First-principles data

1. AgSc(SO4)2 (C2/m): DFT-r2SCAN E_hull 15 meV per atom, cohesive energy (E_coh) 4.83 eV atom⁻¹, volumetric mass density 3.48 g/cc
2. ZnGa4As4S (R3m), free holes: r²SCAN with spin–orbit coupling (remark: The undoped crystal's own electrons and holes change the coefficient by 10 μV/K or more up to 10¹⁸ per cm³ at 900 K, and the second set's often at heavier doping and lower temperature too. Those values hang on the gap, and on giving electrons and holes the same relaxation time. r2SCAN usually makes a gap too narrow. HSE06 gives these bands a gap of 1.32 eV) Seebeck coefficient α for a doping density of 1e+18/cm³ at room temperature 369 μV/K, Seebeck coefficient α for a doping density of 1e+19/cm³ at room temperature 182 μV/K, Seebeck coefficient α for a doping density of 1e+20/cm³ at room temperature 70 μV/K, Seebeck coefficient α for a doping density of 1e+21/cm³ at room temperature 27 μV/K